{"compound": "rubidium lithium sulfide RbLiS", "space_group": "No. 129", "method": "the Bethe-Salpeter equation (on r2SCAN's bands)", "binding energy of the lowest singlet exciton by the Bethe-Salpeter equation [eV]": 0.390, "height of the first bright exciton above the lowest singlet [meV]": 0.000, "total oscillator strength of the first bright exciton [per nm³]": 1.73}
{"compound": "SrCd2BrCl5", "space_group": "No. 156", "method": "the Bethe-Salpeter equation (on r2SCAN's bands)", "binding energy of the lowest singlet exciton by the Bethe-Salpeter equation [eV]": 0.345, "height of the lowest singlet exciton above the lowest triplet [meV]": 230.0}
{"compound": "cubic perovskite rubidium calcium hydride", "method": "the Bethe-Salpeter equation (on r2SCAN's bands)", "binding energy of the lowest singlet exciton by the Bethe-Salpeter equation [eV]": 0.849, "height of the first bright exciton above the lowest singlet [meV]": 77, "total oscillator strength of the first bright exciton [per nm³]": 9.09, "best-polarised oscillator strength of the first bright exciton [per nm³]": 9.1, "height of the lowest singlet exciton above the lowest triplet [meV]": 370.4}
{"compound": "indium vanadate", "space_group": "No. 63", "method": "the Bethe-Salpeter equation (on r2SCAN's bands)", "binding energy of the lowest singlet exciton by the Bethe-Salpeter equation [eV]": 1.336, "height of the first bright exciton above the lowest singlet [meV]": 162, "total oscillator strength of the first bright exciton [per nm³]": 0.70, "best-polarised oscillator strength of the first bright exciton [per nm³]": 2.1, "height of the lowest singlet exciton above the lowest triplet [meV]": 415.3}
{"compound": "titanium oxyfluoride", "space_group": "No. 99", "method": "the Bethe-Salpeter equation (on r2SCAN's bands)", "binding energy of the lowest singlet exciton by the Bethe-Salpeter equation [eV]": 2.359, "height of the first bright exciton above the lowest singlet [meV]": 1040, "separation of the lowest singlet from the first that isn't dark [meV]": 0.000, "total oscillator strength of the first bright exciton [per nm³]": 0.18, "best-polarised oscillator strength of the first bright exciton [per nm³]": 0.3, "height of the lowest singlet exciton above the lowest triplet [meV]": 320.3}
{"compound": "vacancy-ordered double perovskite cesium zirconium chloride", "method": "the Bethe-Salpeter equation (on r2SCAN's bands)", "binding energy of the lowest singlet exciton by the Bethe-Salpeter equation [eV]": 1.912, "separation of the first bright exciton from the lowest singlet [meV]": 357, "total oscillator strength of the first bright exciton [per nm³]": 1.20, "best-polarised oscillator strength of the first bright exciton [per nm³]": 1.2, "height of the lowest singlet exciton above the lowest triplet [meV]": 218.4}
{"compound": "Si(OH)F3", "space_group": "C2221", "system": "gap: G0W0", "method": "the Bethe-Salpeter equation (on r2SCAN's bands)", "binding energy of the lowest singlet exciton by the Bethe-Salpeter equation [eV]": 1.320, "height of the first bright exciton above the lowest singlet [meV]": 0.000, "separation of the lowest singlet from the first that isn't dark [meV]": 0.000, "total oscillator strength of the first bright exciton [per nm³]": 0.23, "best-polarised oscillator strength of the first bright exciton [per nm³]": 0.7, "height of the lowest singlet exciton above the lowest triplet [meV]": 316.5}
{"compound": "K2Sc2As2O7", "space_group": "No. 164", "system": "gap: G0W0", "method": "the Bethe-Salpeter equation (on r2SCAN's bands)", "binding energy of the lowest singlet exciton by the Bethe-Salpeter equation [eV]": 1.291, "height of the first bright exciton above the lowest singlet [meV]": 0.000, "separation of the lowest singlet from the first that isn't dark [meV]": 0.000, "total oscillator strength of the first bright exciton [per nm³]": 4.59, "best-polarised oscillator strength of the first bright exciton [per nm³]": 6.9, "height of the lowest singlet exciton above the lowest triplet [meV]": 933.6}